First-principles data

Task: estimate the DFT (PBEsol) result for a neutral vacancy on the tellurium sublattice (V<sub>Te</sub>) (site 4 of 4) in In<sub>5</sub>GaTe<sub>4</sub>Se<sub>2</sub> (space group P3m1) (cell size N<sub>atoms</sub> = 36).
Answer: density of states within about 0.4 eV of the Fermi energy 0.375 states/eV per atom

Q: What does HSE06 hybrid DFT give for Ca<sub>2</sub>LaZn<sub>3</sub> (space group P4/mmm)?
A: The density of states within about 0.2 eV of the Fermi energy is 0.661 states/eV per atom.

Task: estimate the DFT (PBEsol) result for BaRu<sub>2</sub>Ge<sub>2</sub>(0 1 0) surface (space group Fddd) (slab thickness = 15.7 Å).
Answer: surface energy σ 1.63 J/m²

Task: estimate the r2SCAN+rVV10 result for ordered Hf<sub>0.5</sub>Zr<sub>0.25</sub>Ti<sub>0.25</sub>N(11-20) surface (space group R-3m) (slab thickness = 7.9 Å).
Answer: theoretical energy gap 0.00 eV

Q: What does r2SCAN meta-GGA give for MoNi<sub>2</sub> (space group P6/mmm)?
A: The a is 4.069 Å, the lattice parameter c is 2.507 Å, the mass density is 9.853 g/cc, the mean NN distance is 2.402 Å and the minimum interatomic distance is 2.349 Å.

Q: What does r2SCAN meta-GGA give for FeCoNi<sub>3</sub>(1 0 0) surface (space group I4mm) (slab thickness = 6.1 Å)?
A: The WF is 4.29 eV.

Task: estimate the SCAN result for selenium at the tellurium position (Se<sub>Te</sub>) in AgAlSTe (space group I2<sub>1</sub>2<sub>1</sub>2<sub>1</sub>) (site fraction 1/8) (remark: doubtful: it includes the strain energy of another functional's geometry).
Answer: substitution energy -0.73 eV

Task: estimate the PET-OMat-S (machine-learned potential) result for NiFe (space group I4<sub>1</sub>/amd).
Answer: E<sub>form</sub> -0.01 eV per atom